r²SCAN run on Ag6CoF12 in R-3, (11-20) surface plane, top layer Ag, then F finished: work function Φ = 6.5 eV
HSE06 run on CsSbSe2 in P21/c, (110) surface, ending in CsSe over SbSe, from the bulk band edges finished: conduction band minimum below the vacuum level = 2.6 eV
r²SCAN run on CaF2 in Fm-3m, interstitial Ti diffusion, fluorite-type, +2 charge state, unpaired electrons: 2 finished: 3D migration energy barrier Em = 3.41 eV
r2SCAN with HSE06 band edges run on YAlTeO6 in P-31c, substitutional Mg impurity at the Y site (remark: further charges may be stable) finished: number of unpaired electrons in the 0 charge state = 1, number of unpaired electrons in the -1 charge state = 0.00
HSE06 run on Ag2Ta4O11 in R-3c, W on Ta's site, site 6b at 0 0 0 finished: trap level Et − Ev (+/0) = 3.10 eV, trap depth Ec − Et (+/0) = 1.03 eV, trap level Et − Ev (0/−) = 3.38 eV, trap depth Ec − Et (0/−) = 0.75 eV, trap level Et − Ev (−/2−) = 3.80 eV, trap depth Ec − Et (−/2−) = 0.33 eV
r²SCAN run on La5V3O7S6 in Pmmn, (001) surface plane, top layer S, then 2 La finished: mean in-plane tensile surface stress = 0.4 N/m
r²SCAN run on stillwellite-type SrBPO5, (21-30) surface plane, top layer O (out of SrPO), then O, SrP (out of Sr2BP2O2), O (out of 3 O), O (out of BO2), O (out of SrPO), O, SrBP (out of Sr2BP2O2), BO2 (out of BO3), O, 3 O, O, BO (out of BO2) and SrPO, from the bulk band edges finished: ionization potential (IP) = 7.3 eV
r2SCAN+rVV10 run on In3SeCl7 in P3m1 finished: layer strain upon isolation from the bulk = 0.2 %, basal spacing of the crystal = 6.01 Å, shortest interlayer contact = 3.59 Å
r2SCAN+rVV10 run on NiCoMnS3 in P21/m finished: dNN(Co–S) = 2.18 Å, dNN(Ni–S) = 2.22 Å, dNN(Mn–S) = 2.31 Å
r2SCAN+rVV10 run on C20H24N2O14Rb2 in P-1, (001) surface, ending in H over HO2 finished: mean in-plane tensile surface stress = 0.3 N/m
r2SCAN with HSE06 band edges run on K3Cd2SbO6 in C2/m, Sb on Cd's site (remark: further charges may be stable) finished: PL band width W(300 K) for hole capture by the +1 state = 0.62 eV
r²SCAN run on MgRuSn4 in I4/mcm, (101) surface plane, top layer a half layer of Mg, then Sn finished: surface energy per unit area = 0.9 J m⁻²